r2SCAN+D3(BJ) run on AgAuS₂ (C2/m), +1% uniaxial strain along [100] finished: theoretical VBM–CBM gap = 0.00 eV
r²SCAN run on TiAgSn (P63/mmc) finished: E_f = -0.07 eV atom⁻¹
HSE run on InN₂Sc (I4₁/amd), at 5 GPa finished: theoretical VBM–CBM gap = 2.63 eV
PET-MAD-S 1.6 (machine-learned potential) run on Ni₂B (dinickel boride) (I4/mcm) (remark: without LO-TO splitting) finished: top zone-centre optical mode = 482 cm^-1
MACE-MPA-0 (machine-learned potential) run on AsTiV (P4/nmm) finished: atomic volume = 15.4 Å^3/atom
r²SCAN run on Cd₂OTe (I4̄2d), -1.5% biaxial strain in the (001) plane finished: perpendicular strain ε⊥ along the (001) normal = 2.291 %
PET-OMAD-S (machine-learned potential) run on Cs₂Li₂MgS₄Zn (C222) finished: S-wave velocity of the polycrystalline material = 2.376 km s⁻¹, Debye temperature ΘD from the average sound velocity = 273.9 K
DD-r2SCANH run on Sr2RuH6 (Fm-3m), +1% biaxial strain in the (001) plane finished: theoretical smallest direct gap = 4.681 eV
r²SCAN run on O₈SiSn₂Zr (Cmm2) finished: mass per unit volume = 6.013 g/cm^3, average nearest-neighbour interatomic distance = 1.908 Å, lattice parameter a = 6.563 Å, b-axis length = 6.593 Å, c-axis lattice parameter = 6.187 Å, mean bond length between the Zr site and its 6 nearest neighbours = 2.083 Å
HSE run on Ag₃HfS₄ (P4̄3m) finished: theoretical VBM–CBM gap = 0.00 eV
r2SCAN+D3(BJ) run on In₆S₂Se₂Te₅ (C2/m) finished: average first-shell bond length around the In site = 2.886 Å
PET-OMAD-S (machine-learned potential) run on Cu₃MgPd₂ (P4/mmm) (remark: without LO-TO splitting) finished: top zone-centre optical mode = 291 cm^-1
GGA-PBEsol run on CrPb₂ (I4/mmm) (remark: not the ground state; without LO-TO splitting) finished: top zone-centre optical mode = 140 cm^-1
GGA-PBEsol run on GeSi₇ (Amm2) finished: S-wave velocity of the polycrystalline material = 4.697 km s⁻¹, Debye temperature ΘD from the average sound velocity = 567.1 K
GGA-PBEsol run on AsCa₂H (P3̄m1) (remark: doubtful) finished: directional harmonic mean hole mass ⟨1/mh*⟩⁻¹ = 0.818 mₑ
r²SCAN run on AsYZr (I4/mmm) finished: atomic volume = 22.1 Å^3/atom
PBEsol+DMFT run on HfMoO₆W (P1) (remark: not the ground state) finished: long-time d-shell moment in the paramagnet (maximum over sites) = 1.349 Bohr magnetons, largest instantaneous d-shell magnetic moment = 1.919 Bohr magnetons
GGA-PBEsol run on AgGaO₂ (silver gallate) (I4̄2d) finished: frequency of the lowest Γ-point optical mode (negative values denote imaginary frequencies) = 33.58 cm^-1
TASK run on AlAs₄B₂Ga (Amm2) finished: theoretical smallest direct gap = 1.291 eV
r²SCAN run on CrIr (P4/mmm) finished: N(E) within ~0.4 eV of EF = 0.970 states/eV per atom, highest Γ-point phonon frequency of the simulation cell = 225.8 cm^-1
GGA-PBEsol run on Au₂Ta (P6/mmm) finished: N(E) within ~0.2 eV of EF = 0.316 states/eV per atom, average electron speed at the Fermi level = 6.476 10⁵ m/s, arithmetic mean of the Voigt and Reuss shear moduli = 71.57 GPa, isotropic Young's modulus in the Voigt–Reuss–Hill (VRH) scheme = 193.5 GPa, elastic stiffness constant C11 = 352.7 GPa, elastic stiffness constant C12 = 187.8 GPa
r²SCAN run on B2 rhodium aluminide, -3% biaxial strain in the (110) plane, other dimensions held finished: frequency of the lowest Γ-point optical mode (negative values denote imaginary frequencies) = 305.7 cm^-1
r2SCAN+rVV10 run on CdNiC2O6 (R-3), +2% biaxial strain in the (0001) plane, other dimensions held finished: magnetic moment per atom = 0.20 Bohr magnetons per atom
GGA-PBEsol run on Heusler InMgNi₂ finished: N(E) within ~0.2 eV of EF = 0.597 states/eV per atom, average electron speed at the Fermi level = 5.697 10⁵ m/s